Calculated properties

When α-tin monoxide is calculated with LDA (remark: doubtful), the E − E(Cmc21) is -109.9 meV/atom.